First-principles data

When an isolated pair of neutral Cu atoms (lowest electronic state found, classical scattering by the repulsive part of the potential, by centre-of-mass energy) is calculated with scalar-relativistic PBE0 (remark: not checked against measurements), the momentum-transfer cross section (at 100 eV) is 3.47 Å², the momentum-transfer cross section (at 300 eV) is 2.17 Å², the momentum-transfer cross section (at 1000 eV) is 1.14 Å² and the momentum-transfer cross section (at 3000 eV) is 0.589 Å². When HfRuP (P-62m) (r2SCAN structure) is calculated with PBEsol + Boltzmann transport with a constant relaxation time (remark: the same calculation in r2SCAN missed its lab check on Hall coefficients for a constant mean free path; a component's sign depends on the scattering that is assumed; so anisotropic that a polycrystal's value can lie far from the mean), the ordinary weak-field Hall coefficient at 295 K (negative if electron-like) (field along a) is 0.271 ×10⁻¹⁰ m³/C, the ordinary weak-field Hall coefficient at 295 K (negative if electron-like) (field along c) is 18.3 ×10⁻¹⁰ m³/C and the ordinary weak-field Hall coefficient at 295 K (negative if electron-like) (averaged over directions) is 6.27 ×10⁻¹⁰ m³/C. When the reaction of HfF4 with Si2H6 to form Hf(SiH3)F3 and SiH3F in the gas phase is calculated with CCSD(T)//ωB97X-D3(BJ) (remark: not checked against measurements; its basis overbinds saddles with such heavy atoms, so the barrier is probably too low), the activation enthalpy at 298 K (from separated reactants, singlet path) is 139.7 kJ/mol. When an O atom (bonded to 2 In and 1 Ga at 1.85 to 2.16 Å) in a-InGaZnO4 model prepared by cooling at 3 K/ps (quenched sample no. 2, free of defects) is calculated with r2SCAN meta-GGA (remark: such values missed their lab check; a learned potential made the glass), the quadrupole coupling C_Q of ¹⁷O is -3.81 MHz and the field-gradient asymmetry η is 0.84.